DFT results

gas-phase dissociation TiCl3(OSiMe3) → TiCl3 + OSiMe3 | PBE0-D3(BJ)//ωB97X-D3(BJ) (remark: not checked against measurements) | bond dissociation energy at 0 K: 4.69 eV
monolayer MoSe2 on a polar monolayer of α-In2Se3-type In2S3, 2×2 on √3×√3 cells, rotated by 30°, the polar layer strained to fit, the polar layer's dipole away from MoSe2, which lies on its sixfold side | rev-vdW-DF2 with spin-orbit coupling (remark: not checked against measurements; rough, as the gap is nearly or fully closed) | valence band maximum relative to the vacuum above (at K in the supercell's folded zone): -5.441 eV | contribution of layer 1 from the bottom to the valence band maximum: 0.00 % | contribution of layer 2 from the bottom to the valence band maximum: 100 % | E_CBM − E_vac (top-side vacuum, Γ of the supercell BZ): -5.440 eV | projected weight of the lowest-energy conduction band state on layer 1 from the bottom: 74 % | projected weight of the lowest-energy conduction band state on layer 2 from the bottom: 26 %
crystalline InGaZnO4 (R3m) at a substitutional Hf doping level of 3.1×10²¹/cm³ (Ga-site fraction 25%), periodically doped crystal with unmixed Ga and Zn layers, dopants neutral, r2SCAN cell kept as before doping | r2SCAN (remark: not checked against measurements) | average relative change in lattice parameter for an unconstrained cell: 1.330 % | lattice strain parallel to c on releasing the cell constraint: 1.169 % | basal-plane strain upon cell relaxation: 1.411 % | (Δa/a)/N_dopant: 4.34 Å³ | theoretical energy gap change attributable purely to doping-induced lattice strain: -0.150 eV
gaseous MnO, name: manganese monoxide | ωB97M-V//ωB97X-D3(BJ) | Mn-centred 4s character of the orbital holding the additional electron in the structurally relaxed anion: 77 % | weight of the relaxed anion's excess-electron orbital outside the span of the occupied free-atom shells: 17 % | rms radius of the anion orbital holding the extra electron after geometry relaxation: 2.2 Å
CHCHCHCHCH(ads) → CHCHCCHCH(ads) + H(ads) on the Ni(111) surface | RPBE//rev-vdW-DF2 (remark: not checked against measurements) | reaction energy relative to isolated adsorbed species, without coadsorbate interactions: -0.16 eV
Au(111) (clean surface), ordered monolayer of the thiol C4H10S (R-SH → RS* + ½ H2, R = butyl), molecules packed at 5.49 per nm², 2 to a cell | optB88-vdW on rev-vdW-DF2 geometries (remark: not checked against measurements; without the metal adatoms that real thiolates bind; without the herringbone reconstruction) | per-molecule reaction energy ΔEr (from the uncoated surface and gaseous reactant, ΔEr < 0 favorable): -0.78 eV
the gas-phase reaction TaCl2(OH)3 → TaCl(OH)3 + Cl | a collision-limit estimate on PBE0-D3(BJ) (remark: not checked against measurements) | common logarithm of an upper bound on the high-pressure-limit rate constant in s⁻¹ at 200 °C: -28.1 | common logarithm of an upper bound on the high-pressure-limit rate constant in s⁻¹ at 300 °C: -20.1 | common logarithm of an upper bound on the high-pressure-limit rate constant in s⁻¹ at 400 °C: -14.5
NiI2 adsorbed on the Al/Ni-terminated NiAl(110) surface | detailed balance with unit sticking on optB88-vdW//rev-vdW-DF2 (remark: the same calculation in rev-vdW-DF2 missed its lab check on binding energies) | log10 of the desorption rate constant in s⁻¹ at 200 °C: -19.3 | log10 of the desorption rate constant in s⁻¹ at 300 °C: -12.9 | log10 of the desorption rate constant in s⁻¹ at 400 °C: -8.4
the reaction HI* → H* + I* on Ru/Si-terminated CsCl-type RuSi(110) | rev-vdW-DF2 (remark: not checked against measurements) | reaction energy relative to isolated adsorbed species, without coadsorbate interactions: -1.26 eV
3C-silicon carbide (F-43m), interstitial Ti | HSE06 | Ti–C nearest-neighbour bond length for charge +4: 1.91 Å | Ti–C nearest-neighbour bond length for charge +3: 1.91 Å | Ti–C nearest-neighbour bond length for charge +2: 1.90 Å | Ti–C nearest-neighbour bond length for charge +1: 1.89 Å | Ti–C nearest-neighbour bond length for charge 0: 1.88 Å
perovskite modification of SrTiO3, R3c phase, (111) film, biaxial strain of 0%, a ≤ b ≤ c in pseudocubic notation | r2SCAN+rVV10 (remark: not checked against measurements; its symmetry isn't settled) | lattice parameter a: 3.896 Å | unit cell parameter b: 3.897 Å | lattice parameter c: 3.897 Å | volume per f.u.: 59.17 Å³ | average cation–anion–cation bond angle between linked octahedra: 173.2 deg
the reaction cyclo[CH(SiH)CHCHCHCH]* → cyclo[CH(Si)CHCHCHCH]* + H* on Si-terminated NiSi2(111) | harmonic transition-state theory on rev-vdW-DF2 (remark: this method missed its lab check on barriers) | decadic logarithm of the forward rate coefficient in s⁻¹ at 200 °C: 6.1 | decadic logarithm of the forward rate coefficient in s⁻¹ at 300 °C: 7.3 | decadic logarithm of the forward rate coefficient in s⁻¹ at 400 °C: 8.2 | log₁₀(k_−1/s⁻¹), reverse step, per site with θ = 1 for each reacting adsorbate, T = 300 °C: 8.4
the aqueous cleavage of the Si-N bond of Si(OH)3-NHSi(OH)3 (a cluster model of silicon nitride) by HF, 3 further explicit waters, etchant at 1 mol/L, associative path | ωB97M-V/SMD//B3LYP-D4 (remark: this method missed its lab check; ωB97M-V's Si-N barriers are far below those from measured etch rates) | effective activation Gibbs energy at 25 °C (maximum rise above the lowest preceding minimum, reactants included): 42.0 kJ mol⁻¹ | log10 of the Eyring rate constant per bond (s⁻¹) at 25 °C and 1 M etchant: 5.4 | log_10 of the per-bond second-order Eyring rate constant (M⁻¹ s⁻¹) at 25 °C in the dilute limit: 5.4
CH3NCN/CoSi2(111) (Si-terminated) | rev-vdW-DF2 | minimum adsorbate–surface N–Si distance: 1.79 Å | minimum adsorbate–surface C–Co distance: 1.90 Å | minimum adsorbate–surface C–Si distance: 2.20 Å | minimum adsorbate–surface N–Co distance: 2.17 Å | carbon–hydrogen bond length in the adsorbate: 1.10 Å | longest carbon-nitrogen bond length in the adsorbate: 1.46 Å
shorted capacitor of wurtzite Al0.67Sc0.33N (0001) on Pt(111) and under Al(111), 8 cation planes thick, ordered alloy with zigzag chains of the rarer cation, fcc Pt and fcc Al strained to fit the film, abrupt single-domain model, polarized toward the top interface, at the interface that the polarization points away from | r2SCAN+rVV10 (remark: not checked against measurements) | vertical distance between the outermost film cations and the electrode's surface plane: 2.56 Å | buckling of the first electrode layer: 0.41 Å | Q_Bader/A of the electrode's nearer half: 0.51 e/nm² | mean QTAIM charge of the outermost N atoms in the film: -1.83 e | greatest out-of-plane protrusion of the film's N atoms past its interfacial cation layer: 0.48 Å
gas-phase electron–ZrH2Cl collision process yielding the ZrHCl⁺ fragment ion, a neutral H atom and 2 free electrons | B2GP-PLYP-D3(BJ)//ωB97X-D3(BJ) (remark: not checked against measurements; a structure keeps a stray imaginary mode) | thermochemical threshold at 0 K: 10.09 eV
individual Cu atom on a free-standing 1H-MoS2 monolayer in which O occupies one S site of the upper S plane, as adsorbed, incident from above | r2SCAN+rVV10 (remark: this method missed its lab check) | atom height above the monolayer mid-plane: 2.61 Å
Al-substituted rutile TiO2 with interstitial hydrogen (8-f.u. supercell, 1 Al_Ti, 1 H_i), most stable candidate in the search, (110) layer of P1 symmetry locked in plane to the RuO2 lattice | r2SCAN+rVV10 (remark: not checked against measurements) | average Al–ligand bond length: 1.928 Å | length of the shortest bond to any aluminum atom: 1.881 Å | effective coordination number (ECN) of aluminum: 5.9 | maximum Al displacement from the ideal position: 0.02 Å | average Ti–ligand bond length: 1.943 Å | length of the shortest bond to any titanium atom: 1.815 Å
InAs (F-43m) at 6.25% Se occupancy of the As site (1.1×10²¹ Se atoms per cm³), periodic impurity array (q = 0), undoped r2SCAN+rVV10 latt. params., w/o SOC | r2SCAN (remark: not checked against measurements; the sampled k-points may miss some valleys) | Fermi level referenced to the CBM in the charged, jellium-compensated undoped cell with as many conduction electrons: 1.451 eV
β-silicon nitride, pair made of Mg incorporated on the Si sublattice and a vacancy on the N sublattice, charge +1, on the N site with 3 Si at 1.73 Å, atom: Mg with 3 N at 1.90 to 1.91 Å, part of the defect | r2SCAN ΔSCF (remark: such values missed their lab check, which had only other elements; the frozen core may make Mg's shifts 10 to 20% too large) | Mg 2p core-level shift with respect to Mg_Si in the -2 charge state: 2.74 eV | Mg 2p BE shift due to initial-state effects, relative to the Mg-on-Si defect at q = -2: 2.64 eV | final-state screening term in ΔEB(Mg 2p) relative to Mg_Si(q = -2): 0.10 eV
amorphous In-Ga-Zn oxide (In:Ga:Zn = 2:1:1), Zn atom (bonded to 4 O; 2.55 Å from the defect) at interstitial H (charge -1; as a hydroxyl; nearest metals In at 2.5 Å, Zn at 2.6 Å, Ga at 2.6 Å, In at 2.6 Å and In at 3.0 Å) | r2SCAN (remark: such values missed their lab check; a learned potential made the glass; it may ionize in a larger cell; metals trap two of the electrons, and in HSE06 such forms are almost never as stable as charge +1; includes a lasting rearrangement of the glass) | ⁶⁷Zn C_Q: -11.0 MHz | asymmetry ηQ of the quadrupole coupling tensor: 0.70
gas-phase dissociation SiF4(NHMe2)⁻ (in loosely held pieces) → SiF4⁻ + HNMe2 | ωB97M-V//ωB97X-D3(BJ) (remark: not checked against measurements; the ion is at best metastable; a dipole-bound anion wouldn't show in this basis) | ΔE of dissociation at 0 K: 0.30 eV
interstitial H in amorphous In-Ga oxide (In:Ga = 2:1), 180-atom sample no. 6 | r2SCAN + transition-state theory (remark: a learned potential made the glass; the activation energy is too high, to judge by measurements) | Ea of defect diffusion in charge state +1, 100–400 °C: 1.37 eV | common logarithm of the pre-exponential diffusion constant D₀ in cm² s⁻¹, charge state +1, 100 to 400 °C: -1.1
atomic O adsorbed on GaN(0001), with H on three in four of the top Ga atoms, coverage 0.95 per nm², reacted: OH (with H from the surface, on Ga) | RPBE-D3//r2SCAN+rVV10 (remark: not checked against measurements; the slab has an unscreened polarization field; other products may be lower) | reaction energy for chemisorption from the gas, with reaction at the surface (negative = exothermic): -5.59 eV
gaseous WO2H, name: hydridodioxotungsten | binary-encounter-Bethe (BEB) theory on Hartree-Fock orbitals with an ωB97M-V threshold (remark: not checked against measurements; Hartree-Fock's electronic state may differ from DFT's) | total electron-impact ionization cross section at 70 eV: 6.96 Å² | total electron-impact ionization cross section at 100 eV: 7.06 Å² | total electron-impact ionization cross section at 200 eV: 5.99 Å² | total electron-impact ionization cross section at 500 eV: 3.72 Å² | total electron-impact ionization cross section at 1000 eV: 2.31 Å²
an extra Ca atom in amorphous AlN, charge +2, mean over cells | r2SCAN (remark: a learned potential made the glass) | Bader charge of Ca at the transition state of migration: 1.41 e | total spin moment at the transition state (TS) of the hop: 0 Bohr magnetons | dNN(Ca) at the migration transition state: 2.14 Å | host strain energy at the saddle point of the hop: 4.96 eV
amorphous In-Ga-Zn oxide (In:Ga:Zn = 3:1:1), O atom (bonded to 3 In; to 4 In without the defect; 1.74 Å from the defect) at an O vacancy (charge +2; the missing O was bonded to 3 In; nearest metals In at 2.2 Å, In at 2.2 Å, In at 2.7 Å, In at 3.4 Å and In at 3.6 Å) | HSE06 on r2SCAN geometries (remark: such values missed their lab check; a learned potential made the glass; includes a lasting rearrangement of the glass) | C_Q (e²qQ/h) of ¹⁷O: 6.45 MHz
the gas-phase dissociation SiMe(NMe2)2 → Si(NMe2)2 + CH3 | r2SCAN-D4//ωB97X-D3(BJ) (remark: not checked against measurements) | bond dissociation energy at 0 K: 1.80 eV
amorphous InGaZnO4, O atom (bonded to 2 In and 2 Zn; 2.07 Å from the defect) at interstitial H (charge -1; as a hydroxyl; nearest metals Ga at 2.4 Å, Ga at 2.6 Å, Zn at 2.9 Å, In at 2.9 Å and Zn at 3.0 Å) | r2SCAN (remark: not checked against measurements; a learned potential made the glass; it may ionize in a larger cell; metals trap two of the electrons, and in HSE06 such forms are almost never as stable as charge +1; includes a lasting rearrangement of the glass; without the cell's charged background, about 0.2 eV higher per unit of positive charge; with the core hole its sign may differ) | initial-state ΔBE(O 1s) vs. the O mean in the defect-free film: -0.24 eV | defect-induced initial-state shift in the O 1s binding energy of the same atom: -0.32 eV
amorphous SiO2 with 4.1 OH groups/nm², C atom (in a molecule with no bond to the surface; bonded to 2 H and 2 C; 0.4 Å below the adsorbate-free surface's top heavy atom) of intact adsorbed BuSH, surface coverage 0.69 nm⁻² | PBEsol ΔSCF on r2SCAN+rVV10 geometries (remark: its lab check passed, but had no case like this; one small patch, and a learned potential made the glass; the surface is metastable, as it has a lower form) | C 1s core-level binding energy (CLBE, from the surface's pre-adsorption vacuum level, aligned to one measured peak): 290.35 eV
gas-phase dissociative ionization e⁻ + ZrF(NMe2)2 → ZrF(NMe2) + NMe2⁺ + 2 e⁻ | r2SCAN-D4//ωB97X-D3(BJ) (remark: not checked against measurements; a ground state's spin is unsure; the ion is taken intact, though it has a lower isomer) | thermochemical threshold at 0 K: 12.47 eV
orthorhombic Si2N2O (disilicon dinitride oxide) (Cmc21), Sn incorporated on the Si sublattice, spin state with total moment 1 μB for defect charge -1 and 0 μB for defect charge -2 | r2SCAN (remark: one charge is never the lowest (negative U); one vibration describes it poorly; such barriers missed their lab check, and real ones can be far lower) | electron capture barrier Eb (classical, CCD, initial charge state q = -1): 0.00 eV | Marcus barrier for conduction-band electron capture by the -1 charge state: 0.00 eV | classical hole capture barrier at charge -2 from the configuration coordinate diagram: 1.95 eV | non-radiative hole-capture barrier by Marcus theory, starting from charge state -2: 0.50 eV